Simulation summary

r2SCAN+rVV10 gives a supported Zn_6 cluster on θ-TaN(0001) terminated by a complete NH layer at the next N positions (lowest-energy isomer identified, without surface reaction) (remark: this method missed its lab check; includes a change of depth between the clusters; the program warned about an electronic state; the slab's magnetism may be an artefact; an idealized termination) an E_frag (3 + 3 atoms, fragments adsorbed) of 2.37 eV.